DFT results

| Compound | Space group | System | Functional | Remark | Result |
|---|---|---|---|---|---|
| Sb(01-12)–1L MoSSe (S side down) interface | - | - | r²SCAN+rVV10 | - | interfacial spacing 3.322 Å; ΔE_vac on adding the sheet -0.333 eV |
| F6HgK2Yb | C2 | - | r²SCAN | - | principal EFG component Vzz at the Hg site -4.85 ×10²¹ V/m²; Hg-site field-gradient asymmetry parameter 0.54 |
| NSr4Zn | C2/m | - | r²SCAN+rVV10 | - | net magnetic moment μ 0.00 μ_B/atom |
| AuFeY2 | P4/mmm | - | r²SCAN | - | principal EFG component Vzz at the Au site -18.4 ×10²¹ V/m²; Au-site field-gradient asymmetry parameter 0.00; magnitude of CQ(Au) 243 MHz |
| orthorhombic perovskite O3ScY | - | Sc self-interstitial (Sc(i)), defect formation energy minimized over growth conditions | r²SCAN with HSE06 band edges | - | E_form at the VBM (q = +1) 0.59 eV |
| AuPt3Sr4 | Pmm2 | 197Au Mössbauer effect | r²SCAN | - | QS(Au) 2.26 mm/s; principal EFG component Vzz at the Au site 20.7 ×10²¹ V/m²; Au-site field-gradient asymmetry parameter 0.39 |
| SrZnSb2 | Pnma | holes | r²SCAN + spin-orbit coupling | The undoped crystal's own electrons and holes change the coefficient by 10 μV/K or more up to 10²⁰ per cm³ at 300 K, up to 10²⁰ at 600 K and up to 10²¹ at 900 K, and the second set's often at heavier doping and lower temperature too. Those values, of which some even have their sign reversed, hang on the overlap, and on giving electrons and holes the same relaxation time. r2SCAN can close a real gap | maximum S²σ/τ at 600 K for abs(S) ≥ 100 μV/K 26 ×10¹⁰ W/(m K² s) |
| HgCd4Po5 | R3m | - | r²SCAN+rVV10 | - | principal EFG component Vzz at the Hg site -0.60 ×10²¹ V/m²; Hg-site field-gradient asymmetry parameter 0.00; magnitude of CQ(Hg) 5.61 MHz; highest-frequency Hg NQR line 2.80 MHz |
| Hf2IrTa3 | P63/mmc | 193Ir Mössbauer effect | r²SCAN | - | QS(Ir) -1.44 mm/s; principal EFG component Vzz at the Ir site -9.34 ×10²¹ V/m²; Ir-site field-gradient asymmetry parameter 0.00 |
| scheelite LuNbO4 | I41/a | Ti at the Nb position (Ti(Nb)), defect formation energy minimized over growth conditions | r²SCAN with HSE06 band edges | - | E_form at the VBM (q = -1) 2.64 eV |
| CrSe4Ti | P2/m | - | r²SCAN + spin-orbit coupling | - | orbital magnetic moment of chromium with spins along [302] 0.000 μ_B; orbital magnetic moment of titanium with spins along [302] 0.001 μ_B; Cr orbital moment for magnetization along the b axis -0.004 μ_B; Ti orbital moment for magnetization along the b axis 0.003 μ_B |
| AuFeSc2 | P4/mmm | - | r²SCAN + spin-orbit coupling | - | magnetocrystalline anisotropy constant 3.46 MJ/m³; magnetocrystalline anisotropy energy 1.5 meV per magnetic atom |
| Au2Ga2PtSn2 | C2/m | 197Au Mössbauer effect | r²SCAN | - | QS(Au) -1.13 mm/s; principal EFG component Vzz at the Au site -9.95 ×10²¹ V/m²; Au-site field-gradient asymmetry parameter 0.68 |
| Al2MgNiRh4 | P4/mmm | - | r²SCAN + spin-orbit coupling | - | magnetocrystalline anisotropy energy -0.14 meV per magnetic atom |
| MnRh2Si | P4/mmm | - | r²SCAN + spin-orbit coupling | - | magnetocrystalline anisotropy constant 0.52 MJ/m³; magnetocrystalline anisotropy energy 0.17 meV per magnetic atom |
| AuCl2F2Tl | C2/c | 197Au Mössbauer effect | r²SCAN+rVV10 | - | QS(Au) 1.04 mm/s; principal EFG component Vzz at the Au site 9.77 ×10²¹ V/m²; Au-site field-gradient asymmetry parameter 0.07 |
| Cr6RuSi | Pm-3 | - | r²SCAN + spin-orbit coupling | - | magnetocrystalline anisotropy constant 1.37 MJ/m³; magnetocrystalline anisotropy energy 0.14 meV per magnetic atom |
| BiITe on WS2 | - | - | r²SCAN+rVV10 with HSE06 band edges | - | conduction-band edge of the top layer above that of the bottom layer -0.953 eV |
| Au2Pd9Zn | P4/mmm | 197Au Mössbauer effect | r²SCAN | - | QS(Au) 0.06 mm/s; principal EFG component Vzz at the Au site 0.57 ×10²¹ V/m²; Au-site field-gradient asymmetry parameter 0.00 |
| AuZn6Zr2 | P-3m1 | 197Au Mössbauer effect | r²SCAN | - | QS(Au) 0.84 mm/s; principal EFG component Vzz at the Au site 7.90 ×10²¹ V/m²; Au-site field-gradient asymmetry parameter 0.00 |
| CuS3Sb | R-3 | antisite Cu on the Sb sublattice (Cu(Sb)) | DD-RSH-CAM | further charges may be stable | acceptor ionization energy (0/-1) 0.17 eV; trap depth Ec − Et (0/-1) 0.94 eV |
| In2Mn3O8 | P-1 | - | r²SCAN+U | - | number of electrons in occupied 3d states per Mn atom 4.9; centroid of the occupied Mn 3d PDOS (EF = 0) -4.81 eV; number of electrons in occupied 5s states per In atom 0.5; centroid of the occupied In 5s PDOS (EF = 0) -6.74 eV; number of electrons in occupied 5p states per In atom 0.7; centroid of the occupied In 5p PDOS (EF = 0) -5.26 eV |
| Hf3FeC | Cmcm | - | r²SCAN + spin-orbit coupling | - | magnetocrystalline anisotropy constant 0.56 MJ/m³; magnetocrystalline anisotropy energy 0.29 meV per magnetic atom |
| Au2GeTe | R-3m | - | r²SCAN | - | lowest plasmon energy 7.21 eV |
| Fe2Rh3 | P-3m1 | - | r²SCAN + spin-orbit coupling | - | magnetocrystalline anisotropy constant -1.09 MJ/m³; magnetocrystalline anisotropy energy -0.23 meV per magnetic atom |
| Al2MgN4Si | I-42m | - | r²SCAN | - | Kurtz–Perry effective second-harmonic generation coefficient dKP 0.27 pm/V; maximum SHG coefficient d for parallel pump and harmonic polarizations 0.36 pm/V; Miller coefficient 0.008 pm/V |
| Os2P2Yb | I4/mmm | 189Os Mössbauer effect | r²SCAN | - | Mössbauer quadrupole coupling of osmium 4.64 mm/s; principal EFG component Vzz at the Os site 6.51 ×10²¹ V/m²; Os-site field-gradient asymmetry parameter 0.00 |
| AlAsGa2Te3 | Cm | - | r²SCAN+rVV10 | - | phonon contribution to the Helmholtz free energy (T = 200 K) 0.0 meV atom⁻¹ |
| Ca2IrSb2 | C2/m | - | r²SCAN+rVV10 | - | principal EFG component Vzz at the Ir site 11.9 ×10²¹ V/m²; Ir-site field-gradient asymmetry parameter 0.20; magnitude of CQ(Ir) 235 MHz; highest-frequency Ir NQR line 118 MHz |
| BiCu2LaO2S2 | P4mm | Mn at the Cu position (Mn(Cu)), defect formation energy minimized over growth conditions | r²SCAN with HSE06 band edges | further charges may be stable | defect formation energy with EF halfway between the VBM and CBM 0.87 eV |
| Au6GeZn8 | R-3 | 197Au Mössbauer effect | r²SCAN | - | QS(Au) -0.69 mm/s; principal EFG component Vzz at the Au site -6.02 ×10²¹ V/m²; Au-site field-gradient asymmetry parameter 0.70 |
| Zn2InGaO5 | P63/mmc | holes | r²SCAN + spin-orbit coupling | - | peak thermoelectric power factor per relaxation time at 300 K 17 ×10¹⁰ W/(m K² s); peak thermoelectric power factor per relaxation time at 600 K 35 ×10¹⁰ W/(m K² s); peak thermoelectric power factor per relaxation time at 900 K 45 ×10¹⁰ W/(m K² s) |